First-principles data

With a mean-field microkinetic model on rev-vdW-DF2 (worse than guessing on published processes), we obtain for thermal Ni2Si ALD with the precursor Ni(CO)4 followed by the co-reactant Si3H8 on nickel-terminated δ-phase Ni2Si(100) (lattice constants b < a < c) (doses: 10 Pa for 2 s then 100 Pa for 10 s, with 5 s purges) (remark: this model missed its lab check; growth from the precursor alone may be false; the model has no sink for the precursor's carbon, so any that stays limits growth; saturation is unsure, as dense layers rebuild the surface; unlimited, CVD-like growth from an endless supply of gas, off the film's composition, with solid C favoured) a net Ni growth per cycle (100 °C) of 1900 atoms/nm², a net Si growth per cycle (100 °C) of 3800 atoms/nm², a net Ni growth per cycle (200 °C) of 57000 atoms/nm², a net Si growth per cycle (200 °C) of 110000 atoms/nm², a net Ni growth per cycle (300 °C) of 170000 atoms/nm² and a net Si growth per cycle (300 °C) of 340000 atoms/nm².
Calculations on thermal ALD of NiSi on Ni/Si-terminated NiSi(111) from Ni(Me-amd)2, then SiH2I2 (doses: 10 Pa for 2 s then 100 Pa for 10 s, with 5 s purges, Me-amd: N,N'-dimethylacetamidinate) with a mean-field microkinetic model on optB88-vdW//rev-vdW-DF2 (worse than guessing on published processes) (remark: this model missed its lab check; growth from the precursor alone may be false; the precursor already loosens a ligand as it lands; the model has no sink for the precursor's carbon, so any that stays limits growth; some by-products' volatility is assumed; unlimited, CVD-like growth from an endless supply of gas, off the film's composition, with solid C favoured; the precursor alone deposits more if its residues can form a compound) yield a net Ni growth per cycle (400 °C) of 1900 atoms/nm² and a net Si growth per cycle (400 °C) of 29 atoms/nm².